First-principles data

RPBE//r²SCAN+rVV10 predicts that the etch step (*O)2Si(OH)2 + H2O(g) → (*O)Si(OH)3 + *OH (H2O breaking the Si-O back bond, with a neighbouring group of the surface as the proton's relay; once the site has reacted with 1 H2O) on α-quartz SiO2(10-10) with 7.6 vicinal silanols per nm² (1.31 nm² cell) (remark: r2SCAN+rVV10 missed its lab check on barriers; a higher saddle may lie on the way) has an activation barrier (from the adsorbed state) of 1.88 eV, a transition-state energy (relative to the separated reactants) of 1.55 eV and a reverse barrier of 1.23 eV.

HSE06-D3(BJ)//r²SCAN+rVV10 gives the reaction Ga(CH3)2* → GaCH3* + CH3* (decomposition of an adsorbed fragment; the group's CH3 moves to a surface Ge atom that is three or more bonds from its site, and its Ga atom bonds to a surface Ge atom that is two bonds from its site) at the two atoms of one dimer (Ge-Ga(CH3)2 and Ge-CH3) on otherwise clean Ge(001)-2×1 (2.56 nm² cell) (remark: r2SCAN+rVV10 missed its lab check on barriers; may be too high, as neighbouring dimers tilt alike at a saddle) an activation barrier of 0.57 eV and a reverse barrier of 0.75 eV.